When In substituting for Si in La3CuSiS7 [P63] (1 in 4) is calculated with HSE06, the energy of substitution is 2.4 eV.

When Ni substituting for Pt (site 1 of 4) in Ti2Pt9Ge [P4/mmm] (1 in 18) is calculated with PBEsol, the DOS within ~0.4 eV of EF is 0.581 states/eV per atom.

When a thin (101)-oriented layer of Al4Rh5Zr (thickness ≈ 9 Å, indices referred to the ordered cell) is calculated with HSE06, the WF is 3.7 eV.

We ran MS-PBEl on the (010) surface of AlCu [P21/m] (11.9 Å film) and found that its DOS within ~0.2 eV of EF is 0.300 states/eV per atom.

Experimentally, undoped Li2O (Fm-3m) has a band gap of 8.0 eV (single crystal). When Ge_O in dilithium oxide [Fm-3m] (on 1 of 16 sublattice sites) is calculated with r²SCANh, the theoretical largest spacing between adjacent energy levels near the Fermi level is 1.992 eV, the theoretical occupied-unoccupied gap is 0.000 eV, the total spin magnetic moment of the cell is 2 Bohr magnetons and the maximum atom-resolved spin moment is 0.723 Bohr magnetons.

We ran r²SCAN+rVV10 on Pt_Co in PdCo4Zr [F-43m] (on 1 of 16 sublattice sites) and found that its DOS within ~0.4 eV of EF is 0.887 states/eV per atom, its spin polarization ratio near the Fermi energy is -60.95 %, its total spin magnetic moment of the cell is 23.61 Bohr magnetons and its maximum atom-resolved spin moment is 1.826 Bohr magnetons.

We ran r2SCAN on Ga3CoY4 [Pmm2] and found that its DOS within ~0.4 eV of EF is 0.878 states/eV per atom.

When AuCu2Zn [I4/mmm] is calculated with HSE06, the DOS within ~0.4 eV of EF is 0.240 states/eV per atom.

We ran LDA on Sn3Y5 (101) [I4/mcm] (10.8-Å-thick slab) (remark: doubtful: it includes the strain energy of another functional's geometry) and found that its surface energy σ is 1.1 J m⁻².

We ran PBEsol on the (11-20) surface of CoNiCu2 [R3m] (6.2 Å film) and found that its magnetic moment per atom is 0.6 μ_B/atom.

When BiSc2Se [C2/m] is calculated with r2SCAN, the bulk modulus B0 is 73 GPa.

When In substituting for Al in MnAl12 [Im-3] (1 in 24) is calculated with r2SCAN, the DOS within ~0.4 eV of EF is 0.288 states/eV per atom.

We ran HSE06 on InAg4 (0001) [R-3m] (11.7-Å-thick slab) (remark: doubtful) and found that its DOS within ~0.2 eV of EF is 0.266 states/eV per atom.

When wurtzite-derived zinc titanium nitride (010) (9.7-Å-thick slab) is calculated with LDA, the ionization potential is 4.8 eV.

We ran HSE06 on Fe_Cr in InAu6Cr [P4/mmm] (on 1 of 4 sublattice sites) (remark: not the ground state; doubtful: the run may have ended in a false, metastable or unconverged electronic or spin state) and found that its DOS within ~0.4 eV of EF is 0.301 states/eV per atom and its spin polarization ratio near the Fermi energy is 0.69 %.

We ran BLYP on Ta substituting for W (site 1 of 2) in Sr3WO6 [R-3] (1 in 4) and found that its total spin magnetic moment of the cell is 1 Bohr magnetons and its maximum atom-resolved spin moment is 0.098 Bohr magnetons.

When Cl_S in a sheet of strontium dithionate (12.5% Cl doping) is calculated with r2SCAN, the total spin magnetic moment of the cell is 1 Bohr magnetons and the maximum atom-resolved spin moment is 0.137 Bohr magnetons.

We ran r2SCAN on In4IrCa [Pmma] and found that its mass per unit volume is 8.231 g/cc, its mean nearest-neighbour (NN) spacing is 2.802 angstrom, its cell length a is 8.717 angstrom, its lattice parameter b is 4.273 angstrom, its unit cell dimension c is 7.491 angstrom and its mean Ca–neighbor distance (13 nearest neighbors) is 3.453 angstrom.

When InRh2Ba [R-3m] is calculated with BEEF-vdW (remark: doubtful: it includes the strain energy of another functional's geometry), the formation energy from the elements is -0.3 eV per atom.

We ran LDA on Ta_Bi in anti-ThCr2Si2-type BiLa2O2 (on 1 of 5 sublattice sites) and found that its DOS within ~0.4 eV of EF is 0.384 states/eV per atom.

When Zn2CaSi2 [I4/mmm] is calculated with HSE06, the DOS within ~0.2 eV of EF is 0.160 states/eV per atom.

We ran r2SCAN on neutral Co_Al (next to 6 Al and 4 Co) in Al8Co4Sc [I4/mmm] (periodic cell with 26 atoms) and found that its DOS within ~0.4 eV of EF is 0.737 states/eV per atom.

We ran PBEsol on Mn6CN2 (11-20) [P-31m] (4.7-Å-thick slab) and found that its DOS within ~0.2 eV of EF is 0.763 states/eV per atom, its spin polarization ratio near the Fermi energy is 1.49 % and its maximum atom-resolved spin moment is 2.927 Bohr magnetons.

When Mn_Mg (next to 4 In and 8 Mg) in AlInMg6 [P4/mmm] (on 1 of 24 sublattice sites) is calculated with HSE06, the energy of substitution is 0.3 eV.

We ran PBEsol on PbSn4S5 [I4] (remark: without LO-TO splitting) and found that its maximum zone-center phonon frequency (no LO-TO splitting) is 205 cm-1.

When the (110) surface of Hf2TaMoSi2 [Pmc21] (9.7 Å film) is calculated with r²SCAN+D3(BJ)-ATM+SOC (remark: doubtful: it includes the strain energy of another functional's geometry), the surface energy σ is 3.2 J m⁻².

When a (110) film of B4CO4 (about 12 Å thick (on the ordered crystal's own axes)) is calculated with HSE06, the ionization potential is 8.0 eV.

When neutral P_Ru in RuCoP2 [P2_1/m] (32-atom cell, chemical potentials of the pure elements) is calculated with SOGGA (remark: doubtful: it includes the strain energy of another functional's geometry), the formation enthalpy is 2.3 eV.

When Al8Mo3 (100) [C2/m] (4.5-Å-thick slab) is calculated with HSE06, the WF is 3.9 eV.

We ran mBEEF on NiCaSb2 (100) [P4/nmm] (8.6-Å-thick slab) (remark: doubtful) and found that its DOS within ~0.2 eV of EF is 0.333 states/eV per atom.

When a thin (101)-oriented layer of Co2Sr3O4Cl2 (approximately 8 Å thick, with Fe on the outermost Co sites) is calculated with r2SCAN (remark: doubtful), the WF is 3.5 eV.

When neutral V_H in Ca2AsH [Cmcm] (periodic cell with 32 atoms) is calculated with HSE06, the theoretical largest spacing between adjacent energy levels near the Fermi level is 0.806 eV, the theoretical occupied-unoccupied gap is 0.806 eV, the total spin magnetic moment of the cell is 1 Bohr magnetons and the maximum atom-resolved spin moment is 0.047 Bohr magnetons.